| Crystal | Space group | Case | Theory | Remark | Result |
|---|---|---|---|---|---|
| Y4ScSb5 | I4/m | (100) surface, 19.1 Å film | r2SCAN | doubtful | WF 4.18 eV |
| YNbO₄(010) surface | P2/c, monoclinic | 10.8 Å slab | LDA | doubtful: it includes the strain energy of another functional's geometry | γ_surf 1.83 J/m^2 |
| KLi₂Sb | Pmmn, orthorhombic | - | TASK | - | electron effective mass 0.60 m₀ |
| L10 AuCu | P4/mmm, tetragonal | Ti on the Cu site, site fraction 1/16 | r²SCAN+SOC | - | substitution energy -0.77 eV |
| SrGaSi(112̄0) surface | P6̄m2, hexagonal | 16.6 Å slab | r2SCAN | - | WF 3.72 eV |
| Pb₂SSe | Cmmm, orthorhombic | - | PBEsol | - | bulk modulus B_0 57 GPa |
| Nb3Mo2Ru | Cmmm | (010) surface, 13.5 Å film | HISS | doubtful: it includes the strain energy of another functional's geometry | γ_surf 3.03 J/m^2 |
| HfW₃N₂ | P4mm, tetragonal | Bi on the W site (site 3 of 3), with 8.33% bismuth | r2SCAN | doubtful: the cell's symmetry or starting geometry may have kept it from a lower structure | mean dopant-site bond length (CN = 5) 2.512 Å |
| Ti₅GaSi₂ | I4/mcm, tetragonal | neutral Ga vacancy, cell size N_atoms = 32 | HSEsol | - | DOS within ~0.4 eV of E_F 0.801 states/eV per atom |
| La₉In₃N₂ | P3̄m1, trigonal | neutral La interstitial, relative to the pure elements, supercell of 28 atoms | optB88-vdW | doubtful: it includes the strain energy of another functional's geometry | formation energy E_f 3.12 eV |
| Zn₃S₂Se | Pm, monoclinic | Cu on the Zn site (site 6 of 6), site fraction 1/12 | HSE06 | - | calculated largest gap near E_F 2.654 eV; calculated electronic gap between occupied and empty levels 0.000 eV |
| InAl₂As₃(010) surface | Cc, monoclinic | 18.5 Å slab | r²SCAN+D4 | - | ionisation energy 5.43 eV |
| Mg₉LaGa₃ | P1̄, triclinic | In on the Mg site (12-fold site), site fraction 1/18 | LDA | - | DOS within ~0.4 eV of E_F 0.380 states/eV per atom |
| FeIrB | Fdd2, orthorhombic | neutral B vacancy, relative to the pure elements, supercell of 24 atoms | PBEsol | - | formation energy E_f 1.76 eV |
| IrPdSi₂(001) surface | P2₁/m, monoclinic | 12.1 Å slab | HSE06 | - | WF 4.68 eV |
| Na₂TaVSe₄(112̄0) surface | P6̄m2, hexagonal | 8.6 Å slab | HISS | - | ionisation energy 4.62 eV |